- Hf2TiS5Se, sheet: WC VBM depth below vacuum 5.97 eV
- Sb3GaAs4 (R3m): DFT (r2SCAN) formation energy per atom 0.01 eV atom⁻¹
- AgBF4 (Cmcm, orthorhombic): DFT (PBEsol) density ρ 3.991 g/cm3, mean distance to the closest neighbouring atom 1.589 Å, length of lattice vector a 7.033 Å, b lattice parameter 6.359 Å, cell parameter along the c axis 7.244 Å, average of the 8 shortest interatomic distances from the Ag site 2.560 Å
- δ-AuSn: DFT (PBEsol) frequency of the lowest Γ-point optical mode (negative values denote imaginary frequencies) 53.34 cm⁻¹